[r2SCAN] tetragonal Ir2RhTa3 [P4/mmm]: average Bader volume per Ta atom = 13.1 Å^3, average Bader volume per Rh atom = 17.5 Å^3, average Bader volume per Ir atom = 18.8 Å^3
[r²SCAN+rVV10] triclinic C28H24N2O4S2 [P-1]: principal EFG component Vzz at the N site = -9.60 ×10²¹ V/m², N-site field-gradient asymmetry parameter = 0.30, modulus of the nitrogen nuclear quadrupole coupling e²Qq/h = 4.74 MHz, highest nuclear quadrupole resonance frequency of nitrogen = 3.91 MHz, principal EFG component Vzz at the S site = 4.67 ×10²¹ V/m², S-site field-gradient asymmetry parameter = 0.20
[r²SCAN+rVV10] orthorhombic EuGeHgSe4 [Ama2]: compression modulus = 38 GPa
[r2SCAN] LaInGe2 [P42mc]: indium 5p occupation number per atom = 1.7, occupied In 5p band center relative to the Fermi level = -3.61 eV, germanium 4s occupation number per atom = 1.4, occupied Ge 4s band center relative to the Fermi level = -8.23 eV, germanium 4p occupation number per atom = 2.6, occupied Ge 4p band center relative to the Fermi level = -2.86 eV
[r2SCAN] orthorhombic ordered Rb0.5K0.5C [Pnma]: modulus of the potassium nuclear quadrupole coupling e²Qq/h = 2.44 MHz, highest nuclear quadrupole resonance frequency of potassium = 1.33 MHz, principal EFG component Vzz at the C site = -6.60 ×10²¹ V/m², C-site field-gradient asymmetry parameter = 0.01
[HSE06] TaF5 [C2/c]: calculated band gap Eg = 7.30 eV
[HSE06] Cu2CrCl6 [P-1]: calculated band gap Eg = 0.06 eV
[r2SCAN] monoclinic CuMgSi [C2/m]: principal EFG component Vzz at the Mg site = 0.52 ×10²¹ V/m², Mg-site field-gradient asymmetry parameter = 0.67, modulus of the magnesium nuclear quadrupole coupling e²Qq/h = 2.48 MHz, highest nuclear quadrupole resonance frequency of magnesium = 0.694 MHz, principal EFG component Vzz at the Cu site = -1.85 ×10²¹ V/m², Cu-site field-gradient asymmetry parameter = 0.97
[r2SCAN] monoclinic ErLi3Pm2S6 [C2/m] (remark: 4f levels left out): energy above the convex hull = 6 meV/atom, mass density = 4.37 g/cm^3
[r2SCAN] rhombohedral RuY2Zn16 [R3m]: bandwidth of hyperbolic dispersion = 0.00 eV, mean imaginary part of the interband dielectric function from 800 to 2500 nm = 58
[r2SCAN] orthorhombic Ag2Au8Ta [Immm]: formation energy per atom = 0.03 eV/atom
[r2SCAN] Li2PbCdO4 [I-42m]: average volume per atom = 12.6 Å³/atom
[r2SCAN] Ti4MoBi2 [I4/mcm] (remark: metallic, and in good metals electrons carry most of the heat): Pugh's ratio B/G = 1.93, longitudinal speed of sound = 4.09 km/s, transverse wave speed cT = 2.27 km/s, average sound velocity = 2.52 km/s, θ_Debye = 273 K, minimal lattice thermal conductivity (k_min) = 0.63 W/m·K
[r2SCAN] orthorhombic Cr4Ni [Fmmm]: PDOS(EF) of chromium 3d orbitals per eV per atom of Cr = 0.35, PDOS(EF) of nickel 3d orbitals per eV per atom of Ni = 1.03
[r2SCAN] Ti2NbAu [P4/mmm]: titanium 3d occupation number per atom = 2.9, occupied Ti 3d band center relative to the Fermi level = -1.41 eV, niobium 4d occupation number per atom = 4.6, occupied Nb 4d band center relative to the Fermi level = -1.52 eV, gold 5d occupation number per atom = 9.5, occupied Au 5d band center relative to the Fermi level = -5.43 eV
[HSE06] orthorhombic F4FeMn [Pnc2]: calculated Eg (direct) = 3.52 eV
[r2SCAN] monoclinic Co3RuSb8 [P2/m]: average Bader volume per Co atom = 13.2 Å^3, average Bader volume per Ru atom = 18.5 Å^3, average Bader volume per Sb atom = 23.4 Å^3
[r²SCAN shifted to the HSE06 gap] monoclinic K3O6TlY2 [C2/m]: lowest photon energy with direct absorption coefficient α_dir ≥ 1 μm⁻¹ = 3.63 eV, calculated energy difference ΔE (absorption onset minus band gap) = 0.19 eV, lowest photon energy with direct absorption coefficient α_dir ≥ 10 μm⁻¹ = 3.95 eV, direct-transition absorption coefficient α(589 nm) = 0.00 per μm, theoretical maximum power conversion efficiency of a 0.5 μm thick solar cell from direct absorption = 0.8 %
[r²SCAN shifted to the HSE06 gap] tetragonal Cl2F8KRb [I-4]: lowest photon energy with direct absorption coefficient α_dir ≥ 1 μm⁻¹ = 5.54 eV, calculated energy difference ΔE (absorption onset minus band gap) = 0.18 eV, lowest photon energy with direct absorption coefficient α_dir ≥ 10 μm⁻¹ = 6.25 eV, direct-transition absorption coefficient α(589 nm) = 0.00 per μm, theoretical maximum power conversion efficiency of a 0.5 μm thick solar cell from direct absorption = 0.0 %
[r2SCAN] hexagonal B2CaPt6 [P6/mmm]: electronic density of states N(EF) with SO coupling = 0.28 per eV per atom, E_coh (SOC) = 5.64 eV/atom
[r²SCAN+rVV10] MgHg3S4 [P-43m]: mercury 5d occupation number per atom = 10, VBM-referenced center of mass of the occupied Hg 5d partial DOS = -6.19 eV, sulfur 3p occupation number per atom = 5.1, VBM-referenced center of mass of the occupied S 3p partial DOS = -2.35 eV
[r2SCAN] orthorhombic CuLa4Pd3 [Pmm2]: interband imaginary permittivity ε″ at 0.5 eV = 50, interband imaginary permittivity ε″ at 0.75 eV = 33, interband imaginary permittivity ε″ at 1 eV = 23, interband imaginary permittivity ε″ at 1.25 eV = 18, interband imaginary permittivity ε″ at 1.5 eV = 17, interband imaginary permittivity ε″ at 2 eV = 15
[r2SCAN] orthorhombic CSbZr3 [Cmcm], Sb-121 Moessbauer spectrometry: Sb isomer shift δ (vs. InSb) = 1.99 mm/s, antimony nuclear quadrupole coupling e²Qq = -2.40 mm/s, principal EFG component Vzz at the Sb site = 5.47 ×10²¹ V/m², Sb-site field-gradient asymmetry parameter = 0.46
[r²SCAN+U] orthorhombic iron chromite [Cmcm]: mean Bader effective charge QB of Fe = 1.50 e, mean Bader effective charge QB of Cr = 1.84 e, mean Bader effective charge QB of O = -1.30 e
[r²SCAN+U] triclinic Ca2O6TiW [P-1]: NN Ti–O separation = 1.95 Å, NN W–O separation = 2.00 Å, NN Ca–O separation = 2.34 Å
[r2SCAN] TaRhIr [P63/mmc]: calculated Eg (with SOC) = 0.00 eV
[HSE06] monoclinic K3Mn2O8 [C2/m]: calculated band gap Eg = 0.18 eV
[r2SCAN] rhombohedral CrMn3Nb2 [R-3m]: average Bader volume per Nb atom = 15.5 Å^3, average Bader volume per Cr atom = 13.0 Å^3, average Bader volume per Mn atom = 13.6 Å^3
[r2SCAN] tetragonal Cu4SSeTe2 [I-42m]: optical dielectric constant (real part, 633 nm) = -6.2, imaginary part of the dielectric constant at a wavelength of 633 nm = 1.7
[r²SCAN+U] orthorhombic Cl8Li5V [Cmmm]: vanadium 3d occupation number per atom = 3.4, VBM-referenced center of mass of the occupied V 3d partial DOS = -1.64 eV, chlorine 3p occupation number per atom = 5.6, VBM-referenced center of mass of the occupied Cl 3p partial DOS = -2.16 eV
[r2SCAN] monoclinic CrNa2PuSe4 [P2/m]: formation energy per atom = -1.39 eV/atom
[r2SCAN] monoclinic cadmium disulfate [P21/c]: stiffness matrix element C11 = 39.6 GPa, stiffness matrix element C12 = 17.7 GPa, stiffness matrix element C13 = 5.2 GPa, stiffness matrix element C22 = 46.6 GPa, stiffness matrix element C23 = 10.0 GPa, stiffness matrix element C33 = 38.5 GPa